MACE-MPA-0 (machine-learned potential) run on cubic Sr₂SnTiO₆ (Fm3̄m) finished: ΔHf = -2.82 eV per atom
r2SCANh run on RbLiS (P63/mmc) finished: computed E_gap = 3.66 eV
DFT (PBEsol) run on hexagonal InTaC₂ (P6₃mc) finished: lowest optical phonon frequency at Γ (imaginary shown as negative) = 53.01 cm^-1
DFT (r2SCAN) run on tetragonal SrAl₂ZrO₆ (I4̄2m) finished: effective mass of electrons = 1.22 m₀
PBE0@PBE run on orthorhombic BaPbZr₂O₆ (Pmm2), uniaxial [001] strain of -0.8% finished: computed minimum direct energy gap = 5.605 eV
DFT (PBEsol) run on trigonal Li₂HfF₆ (lithium hexafluorohafnate) (P3̄1m) (remark: doubtful) finished: reciprocal of the direction-averaged inverse hole effective mass = 2.100 m₀
SevenNet-0+D3(BJ) (machine-learned potential) run on trigonal In₂Ga₃AlN₆ (P3m1) finished: bulk modulus K = 169 GPa
HSE06@PBE run on Al3P2As (I-4m2), on the lattice of Ga3P2As finished: computed E_gap = 2.10 eV
GFN1-xTB (tight binding) run on trigonal In₆P₃As₂Sb (P3m1), (0001) in-plane biaxial strain of -1% finished: cell volume per atom = 27.8 A^3/atom
DFT (LDA) run on GaBNSb (R3m) (remark: doubtful: it includes the strain energy of another functional's geometry) finished: ΔHf = -0.07 eV per atom
SevenNet-l3i5 (machine-learned potential) run on monoclinic PtPd₂IrSi₄ (Pm) finished: Voigt–Reuss–Hill shear modulus = 37.67 GPa, isotropic Young's modulus in the Voigt–Reuss–Hill (VRH) scheme = 105.0 GPa, Hill-averaged Poisson ratio = 0.393, speed of sound (longitudinal, polycrystalline) = 4.663 km s⁻¹, polycrystalline transverse sound velocity = 1.956 km s⁻¹, Debye temperature from elastic wave velocities = 266.9 K
SevenNet-l3i5 (machine-learned potential) run on cubic PbO (lead monoxide) (Fm3̄m) (remark: doubtful: it includes the strain energy of another functional's geometry) finished: ΔHf = -0.93 eV per atom; vs experiment: PbO (litharge, P4/nmm): formation enthalpy -1.12 eV/atom (298 K)
PBE+U run on orthorhombic Na₂MnNiF₇ (Imma) finished: largest on-site spin moment = 3.820 μ_B
DFT (PBEsol) run on PbMg3S2Se2 (Cmmm) finished: cell volume per atom = 21.1 A^3/atom
rev-vdW-DF2 run on Mo3VSe4Te4 (Cm) finished: cell volume per atom = 22.7 A^3/atom
MACE-MPA-0 (machine-learned potential) run on cubic Fe₄Co₃Pd (Im3̄m), +3.6% shear, axes [001] and [110] finished: strain energy = 6.913 meV atom⁻¹, shear stress component = 5.001 GPa